Computed values

Hf$_{2}$ZrS$_{5}$Te (#1); rev-vdW-DF2; hole mass (harmonic mean over directions) 0.348 m_e; energy of mixing from Hf3S5Te and Zr3S5Te in the R3 structure 0.244 meV/atom
VCo$_{3}$ (#221), Pd incorporated on the vanadium sublattice (Pd$_\text{V}$), 1 in 8; MACE-MPA-0 (machine-learned potential); substitution energy 1.90 eV
Ga$_{5}$NPAs$_{3}$ (010) surface (#44), 7.6 Å film; HSE06; computed smallest direct gap 0.859 eV
4H-zinc(II) sulfide; HSE06; computed widest gap near the Fermi level 3.434 eV; computed gap between filled and empty levels 3.434 eV [experiment: band gap 3.85 eV (4H)]
HfSnSe2Te2 (C2/m), (100) surface, 18.6 Å film; HSE06 (remark: doubtful: it includes the strain energy of another functional's geometry); surface energy -0.02 J/m2
Ga2Si2O7 (P21/c), (010) surface, 9.4 Å film; r²SCAN+D3(BJ); ionization potential 8.11 eV
V2AlN (P63/mmc), (11-20) surface, 7.1 Å film; HSEsol; computed band gap 0.00 eV
NbW$_{4}$S$_{8}$Se$_{2}$ (#8), neutral S vacancy defect (VS) (site 1 of 8), 30-atom cell, from the pure elements; r2SCAN (remark: doubtful: it includes the strain energy of another functional's geometry); formation energy 3.25 eV
open-framework silicon (Si24), Cl substitutional (ClSi) (site 1 of 3), 1 in 60; HSE06; computed gap between filled and empty levels 0.000 eV
FePd$_{2}$Cu (#139); EAM (force field); elastic constant C44 78.28 GPa; Poisson's ratio (Hill average) 0.370; longitudinal speed of sound in a polycrystal 4.668 km/s; transverse speed of sound in a polycrystal 2.118 km/s; elastic Debye temperature 299.2 K
Sn4OF6 (P212121), (010) surface, 10.7 Å film; HSE06; surface energy 0.08 J/m2
Ti2Hf2MoC5 (R-3m), neutral Hf vacancy, 40-atom cell, from the pure elements; r²SCAN+SOC (remark: doubtful: it includes the strain energy of another functional's geometry); formation energy 7.47 eV
manganese(II) nitride (Mn$_{3}$N$_{2}$) (#167), (0001) facet, 9.1 Å film; r2SCAN; work function 4.84 eV
Pd$_{2}$Te$_{3}$ (#148); r2SCAN; density of states within about 0.2 eV of the Fermi level 0.557 states/eV per atom
VMo2CrN4 (P3m1); GAM; density of states within about 0.2 eV of the Fermi level 0.448 states/eV per atom
Zr$_{2}$Ni$_{2}$Si$_{3}$ (#11), Hf incorporated on the Zr sublattice (HfZr) (9-fold site), 1 in 8; r2SCAN; lattice constant a 3.859 Å; lattice constant b 6.404 Å; lattice constant c 8.499 Å; mean distance from the doped site to its 9 nearest neighbours 2.874 Å; change in volume per atom -0.281 %
SbAlO3 (R3m); r2SCAN; shear modulus (Hill average) 55.69 GPa; Young's modulus (Hill average) 144.4 GPa; elastic constant C11 282.4 GPa; elastic constant C12 98.34 GPa; elastic constant C13 20.53 GPa; elastic constant C33 238.0 GPa
Mn7 O12 Y1 (Im-3, No. 204), Pt at the Mn position (Pt_Mn) (4-fold site), 1 in 14; PBEsol+DMFT (remark: not the ground state); largest lasting moment of a d shell in the paramagnet 3.970 μB; largest instantaneous moment of a d shell 4.047 μB
Sb4As2S3Se6 (P-1); LDA (remark: doubtful: it includes the strain energy of another functional's geometry); energy of mixing from Sb2SSe2 and As2SSe2 in the R-3m structure 14.13 meV/atom
Cd$_{5}$HgSeTe$_{5}$ (#156), neutral Te self-interstitial (Te$_\text{i}$), 36-atom cell; HISS; computed widest gap near the Fermi level 1.375 eV; computed gap between filled and empty levels 1.375 eV
HfTe (P4/nmm); LDA; density of states within about 0.4 eV of the Fermi level 0.679 states/eV per atom
K$_{2}$CdSbH (100) surface (#11), 7.1 Å film; PET-OMat-S (machine-learned potential); surface energy 0.12 J/m2
CaBiSe$_{2}$F (#129); r²SCAN+D3(BJ); volume 23.5 Å³/atom
TlCrVI$_{6}$ (11$\bar{2}$0) surface (#149), 10.6 Å film; PBEsol; surface energy 0.22 J/m2